Calculated properties

Calculations on Cu on Ti's site in tetragonal BaTiO3 in P4mm with r²SCAN (remark: the perfect host is probably unstable at 0 K) yield a Bader charge of the Cu atom in charge state 0 of 1.43 e.